RuNi2Si6 (P-3m1), Fe substituting for Ni, 25% Fe; PBEsol; lattice constant a 3.822 Å; lattice constant c 9.605 Å; mean distance from the doped site to its 8 nearest neighbours 2.311 Å; change in volume per atom -0.702 %